DFT results

Crystal  Space group  Case  Functional  DOS near EF (about ±0.2 eV) [states/eV per atom]
Sr2Cu  I4/mmm  (101) surface, 11.0 Å film  HSE  0.710